First-principles data

crystal  space group  system  functional  remark  result
α-GaN  -  As–Ca defect pair (As_N–Ca_Ga), lowest formation energy configuration for each q  DFT-r2SCAN  not checked against measurements  relaxation volume for q = +1, EF at the VBM 26.2 Å³; relaxation volume in charge state +1 with the Fermi level at the conduction band minimum 31.9 Å³; rate of change of the formation energy with equibiaxial tensile strain in (001), charge +1, Fermi level at the top of the valence band -465 meV/%; lowest slope of formation energy vs. tensile strain among defect orientations, uniaxial stress along [100], charge +1, Fermi level at the valence band maximum -247 meV/%; strain coefficient of the formation energy (tension positive) for uniaxial loading along [100] with free lateral relaxation, most positive over orientations, charge +1, Fermi level at EV -32 meV/%
4H-SiC  -  B–Cl defect pair (B_Si–Cl_C), lowest formation energy configuration for each q  DFT-HSE06  not checked against measurements  relaxation volume for q = +1, EF at the VBM 4.2 Å³; relaxation volume in charge state +1 with the Fermi level at the conduction band minimum 4.6 Å³; rate of change of the formation energy with equibiaxial tensile strain in (001), charge +1, Fermi level at the top of the valence band -183 meV/%; lowest slope of formation energy vs. tensile strain among defect orientations, uniaxial stress along [100], charge +1, Fermi level at the valence band maximum -99 meV/%; strain coefficient of the formation energy (tension positive) for uniaxial loading along [100] with free lateral relaxation, most positive over orientations, charge +1, Fermi level at EV -38 meV/%
C-type Y2O3  -  Si–vacancy defect pair (Si_Y–v_Y), lowest formation energy configuration for each q  DFT-HSE06  not checked against measurements  relaxation volume for q = -2, EF at the VBM -2.5 Å³; relaxation volume in charge state -2 with the Fermi level at the conduction band minimum -11.8 Å³; biaxial strain coefficient of the defect formation energy ((001) plane, tensile positive), lowest value over all orientations, charge state -2, Fermi energy at the valence-band edge -82 meV/%; biaxial strain coefficient of the defect formation energy ((001) plane, tensile positive), highest value over all orientations, charge state -2, Fermi energy at the valence-band edge 92 meV/%; lowest slope of formation energy vs. tensile strain among defect orientations, uniaxial stress along [110], charge -2, Fermi level at the valence band maximum -39 meV/%; strain coefficient of the formation energy (tension positive) for uniaxial loading along [110] with free lateral relaxation, most positive over orientations, charge -2, Fermi level at EV 49 meV/%
monoclinic HfO2  P21/c  In–Mg defect pair (In_Hf–Mg_Hf), lowest formation energy configuration for each q  DD-r2SCAN  the pair may not be bound; not checked against measurements  relaxation volume for q = -3, EF at the VBM 8.2 Å³; relaxation volume in charge state -3 with the Fermi level at the conduction band minimum 4.5 Å³; rate of change of the formation energy with equibiaxial tensile strain in (001), charge -3, Fermi level at the top of the valence band -130 meV/%; dE_f/dε (uniaxial stress ∥ [100], tensile ε > 0, q = -3, EF = E_VBM) -164 meV/%